Co₂Ti₃W(PO₄)₆ [No. 146] / HSE06 / computed lowest direct bandgap 1.19 eV
C₂₄H₂₄B₂O₆ [No. 2] / HSE06 / computed lowest direct bandgap 3.92 eV / computed band gap with SOC 3.92 eV
rock-salt barium telluride / GW (G₀W₀@r2SCAN) / computed lowest direct bandgap 3.43 eV / quasiparticle renormalization factor Z at the VBM 0.78 / CBM quasiparticle weight Z 0.81 / computed band gap with SOC 2.76 eV / computed SOC-corrected minimum direct gap 3.16 eV
Rb2NaLuBr6 [Fm-3m] / r2SCAN+rVV10 / computed lowest direct bandgap 4.86 eV
Rb₄PdO₂ [No. 166] / HSE06 / computed lowest direct bandgap 2.38 eV / computed band gap with SOC 2.25 eV
Fe2SbBr8 [C2/m] / HSE06 / computed lowest direct bandgap 0.55 eV / computed band gap with SOC 0.44 eV
Sr₃AcFe₂O₈ [No. 38] / r2SCAN+U / computed lowest direct bandgap 0.45 eV / computed band gap with SOC 0.42 eV
LiNiPa2S5 [Cmc21] / HSE06 / computed lowest direct bandgap 0.58 eV